Computed values

Sr2Cu3O5 (strontium copper oxide) in Cmmm, N_O (site 2 of 3), 1 of 20 replaced by HSE06 (remark: doubtful: the cell isn't fully relaxed) => substitution energy 3.8 eV
Nb2CuAl3 intermetallic in R-3m, V_Al^0, supercell of 24 atoms by r2SCAN => average outward relaxation of the first-neighbor shell around the defect -0.107 Å, maximum host-atom displacement 0.163 Å
V3CoNi2 intermetallic in P4/mmm by r2SCAN+rVV10 => E_form -0.1 eV atom⁻¹
tistarite (Ti2O3), Ir_Ti, 1 of 16 replaced by PBEsol => substitution energy 6.8 eV
Al2B2P3As in P3m1 by PET-MAD-S 1.6 (machine-learned potential) (remark: without LO-TO splitting) => highest Γ-point phonon frequency 731 cm^-1
La3Pt2NiIn3 intermetallic in P-62m, (10-10)-oriented surface, 19.7 Å thin film by r2SCAN => ⟨d_NN⟩ 2.883 Å, slab thickness between the outermost nuclei 18.37 Å, shortest interatomic distance d_min 2.679 Å
V4NiGa in Cmmm, (100) surface, 7.8 Å film by HISS+SOC => near-Fermi-level density of states (DOS, window half-width ≈ 0.2 eV) 0.563 states/eV per atom
IrPt3Ni3 intermetallic in R-3, (10-11)-oriented surface, 11.0 Å thin film by HSE06 => WF 5.0 eV
Sc2Co12P7 in P-6, neutral Sc vacancy (18-fold site), 42-atom cell by PBEsol => average outward relaxation of the first-neighbor shell around the defect -0.008 Å, maximum host-atom displacement 0.048 Å
Rb3K5Pd4S4Se4 in P1 by LAK => calculated bandgap 1.4 eV
Mn2Ge in I4/mmm, (001) surface, 18.4 Å film by PBEsol => near-Fermi-level density of states (DOS, window half-width ≈ 0.2 eV) 0.971 states/eV per atom, spin polarisation of the electronic states near the Fermi level 26.09 %, maximum atom-resolved spin moment 2.493 μB
Rb2Ni3S4 in Fmmm, (110) surface, 5.0 Å film by HSE06 => calculated bandgap 0.8 eV
Mg2Si2P3As in C2 by PBEsol => modulus of rigidity (Hill average) 30.46 GPa, modulus of elasticity (Hill average) 80.05 GPa, VRH Poisson's ratio 0.314
RhCo2Ni2Al5 in P4/mmm by mBEEF (remark: doubtful: it includes the strain energy of another functional's geometry) => E_form -0.9 eV atom⁻¹
MgIrPtZn intermetallic in F-43m by r2SCAN => a 6.112 Å
YAu8Al4 in P-1, neutral Al vacancy, 26-atom cell by HSE06 => near-Fermi-level density of states (DOS, window half-width ≈ 0.4 eV) 0.313 states/eV per atom
MgLa14Bi intermetallic in P4/mmm, V_La^0 (site 4 of 5), vs. pure elements, 32 atoms/cell by HSE06 (remark: doubtful: it includes the strain energy of another functional's geometry) => defect formation energy 1.5 eV
Rb6Te5Se in P31m by HSE06 => calculated bandgap 1.3 eV
In2GaPSb2 in I-4m2, (100) surface, 8.7 Å film by HSE06 => EA 3.8 eV
TiPt2Al4 intermetallic in R-3m, (0001)-oriented surface, 13.8 Å thin film by HSE06 => magnetic moment per atom 0.1 μB per atom
Ba3Ga2 intermetallic, thin film exposing the (110) face, thickness ~12 Å, Ca replacing the outermost Ba atoms by HSE06 => calculated bandgap 0.0 eV
HfAu2In in Fm-3m, Cd substituting for In, 1 in 8 by SCAN+rVV10 => near-Fermi-level density of states (DOS, window half-width ≈ 0.4 eV) 0.267 states/eV per atom
SrCa2Ni9 intermetallic in R-3m by SevenNet-l3i5 (machine-learned potential) => second-order elastic constant C44 48.14 GPa, highest zone-center phonon frequency of the computed cell 262.8 cm^-1, mixing energy relative to CaNi3 and SrNi3 in the R-3m structure -9.281 meV/atom, VRH Poisson's ratio 0.307, longitudinal sound speed in the polycrystalline material 5.003 km/s, v_t (polycrystal) 2.639 km/s
CaNb2Ir2 in I4/mmm, neutral Nb vacancy, 25-atom cell by r2SCAN => near-Fermi-level density of states (DOS, window half-width ≈ 0.4 eV) 0.541 states/eV per atom